Simulation summary

## Li4RuCo3O8 [R-3m, #166]
r2SCAN results
maximum spin magnetic moment on a single atom: 0.642 μB